Calculated properties

| crystal | symmetry | system | theory | remark | result |
|---|---|---|---|---|---|
| HfV2O6 | C2/m | - | HSE06, on the structure from r2SCAN+U | - | electronic permittivity 4.09 |
| rhombohedral N<sub>2</sub>NbZr | R-3m | - | r2SCAN, from the optical spectrum | - | plasma energy of the free electrons 7.98 eV |
| FeRh2Se4 | C2/m | - | HSE06 | - | calculated band gap 0.60 eV |
| trigonal F<sub>6</sub>LiRbTi | P312 | - | r2SCAN | - | net moment 0.00 μB/atom |
| Mn3Co | Cmcm | (221) surface | r2SCAN | - | surface energy 1.98 J/m2 |
| tetragonal AsBiOSr<sub>4</sub> | I4mm | - | r2SCAN | - | electronic permittivity by r2SCAN 7.35 |
| rhombohedral CTa<sub>3</sub> | R-3m | - | r2SCAN | - | bulk modulus 243 GPa |
| rhombohedral ordered Ba<sub>0.8</sub>Sr<sub>0.2</sub>O | R-3m | - | BSE on r2SCAN | - | linear dichroism of the O K edge 0.26 Mb; depth of the O K edge's first peak under the conduction band by the Bethe-Salpeter equation -1.8 eV |
| monoclinic BaN<sub>6</sub> | P2<sub>1</sub>/m | - | Boltzmann equation in r2SCAN | - | mean width of the phonons, as a share of their frequency, at 300 K by the Boltzmann equation in r2SCAN 20.88 % |
| chalcopyrite MgP<sub>2</sub>Sn | - | bands: hse06, direction: fastest, kelvin: 300, field: 100, length: 50, height: 0.55 | ensemble Monte Carlo (on r2SCAN's valleys corrected by HSE06, with an input set by hand) | with an input chosen by hand | maximum drift velocity of electrons 1.756 10⁷ cm/s; field at which electrons reach 90% of their maximum velocity 21 kV/cm; field at the electrons' peak velocity 29 kV/cm; fall of the electrons' velocity between the field of its maximum and twice that field 31 %; drift velocity of electrons at 100 kV/cm 0.86 10⁷ cm/s; mean energy of electrons at 100 kV/cm 0.530 eV |
| beta-AlGaO<sub>3</sub> | - | - | HSE06 | without LO-TO splitting | top optical phonon 806 cm-1 |
| orthorhombic Nb<sub>2</sub>O<sub>10</sub>TiU | Fddd | - | HSE06 | - | lattice thermal conductivity along a at 300 K by the Boltzmann equation in HSE06 3.96 W/(m K); lattice thermal conductivity along b at 300 K by the Boltzmann equation in HSE06 3.52 W/(m K); lattice thermal conductivity along c at 300 K by the Boltzmann equation in HSE06 2.79 W/(m K); free path beyond which half of the heat is carried at 300 K by the Boltzmann equation in HSE06 12.5 nm; mean lattice thermal conductivity with one isotope of each element at 300 K by the Boltzmann equation in HSE06 3.43 W/(m K); share of the heat-carrying phonons' scattering that is by four-phonon collisions at 300 K by the Boltzmann equation in HSE06 9.4 % |
| orthorhombic PSi | - | - | HSE06 with spin-orbit coupling where it matters, at 300 K | - | density-of-states mass of the holes in HSE06 1.64 mₑ |
| trigonal Ca<sub>10</sub>O<sub>24</sub>P<sub>6</sub>S | P-3 | - | r2SCAN | - | net moment 0.00 μB/atom |
| orthorhombic Ba<sub>3</sub>Ga<sub>2</sub>Sb<sub>4</sub> | Pnma | - | HSEsol | - | calculated least direct gap 0.63 eV; density 5.68 g/cm³; energy above competing phases 44 meV/atom |
| tetragonal Bi<sub>3</sub>NSr<sub>5</sub> | I4/mcm | - | BSE on r2SCAN | - | linear dichroism of the N K edge 0.90 Mb; depth of the N K edge's first peak under the conduction band by the Bethe-Salpeter equation -1.6 eV |